Q: What does r2SCAN+rVV10 give for Y8BiSb5 (I-4) (remark: metallic, and in good metals electrons carry most of the heat)?
A: The B/G is 1.95, the longitudinal wave speed cL is 4.22 km/s, the transverse wave speed cT is 2.33 km/s, the Debye velocity is 2.60 km/s, the TD is 255 K and the theoretical minimum κL is 0.54 W/(m K).